Task: estimate the DFT (LDA) result for an SnS-type monolayer of SiGeSeTe (Si and Te above, Ge and Se below) (uniform polarization reversal at fixed lattice) (remark: not checked against measurements).
Answer: polarization switching barrier 18.13 meV per 4-atom cell